Computed values

With the study of doping limits (r2SCAN, against HSE06's band edges), we obtain for Ba2SrTeO6 in R-3, #148 an n-type dopability limit below the conduction-band minimum (CBM) of 1.51 eV, a Fermi-level limit for hole doping, measured upward from the top of the valence band of 1.04 eV and a doping limit (lesser of n-type and p-type) of 1.04 eV.

With the study of doping limits (r2SCAN, against HSE06's band edges), we obtain for MgZnSeS in P3m1, #156 an n-type dopability limit below the conduction-band minimum (CBM) of -0.04 eV and a Fermi-level limit for hole doping, measured upward from the top of the valence band of -0.20 eV.